r²SCAN run on Zn2SnO4 (P4122) doped to 3.1×10²¹ cm⁻³ with F on the O sublattice (6.25% of sites), periodic array of neutral dopants, site beside 3 Zn and 1 Sn, at the undoped r2SCAN lattice, a competing form, moved to the site beside 2 Zn and 2 Sn, site symmetry 1 (remark: not checked against measurements) finished: energy relative to the preferred form with site symmetry 1 = 0.23 eV, mean nearest-neighbour distance of fluorine = 2.276 Å, shortest distance from F to an atom in its first coordination shell = 2.129 Å, longest first-neighbour distance around the fluorine atom = 2.427 Å, magnitude of the F off-centring from the lattice site = 0.16 Å